Simulation summary

## rhombohedral ZnAg4Mg2Ba (R-3m, rhombohedral)
r2SCAN results
heat of formation: -0.13 eV per atom

## hexagonal In3Ir2Ti3(10-10) surface (P-62m, hexagonal), slab thickness = 19.0 Å
PBEsol results
electron work function: 4.22 eV